DFT results

Q: What does optB88-vdW//rev-vdW-DF2 give for SiHF3* → SiF3* + H* on Si-terminated HfSi(210) (b < c < a) (remark: not checked against measurements)?
A: The reaction energy with each species adsorbed separately is -0.06 eV.

Task: estimate the HSE06 result for a substitutional B impurity at the Si site next to a substitutional C impurity at the Si site (B_{Si}–C_{Si}) in β-Si3N4 (P63/m) (net spin 2 μB at charge +1 and 1 μB at charge 0, in a metastable form at charge +1).
Answer: trap level E_t − E_v (+/0) 0.33 eV and trap depth E_c − E_t (+/0) 5.43 eV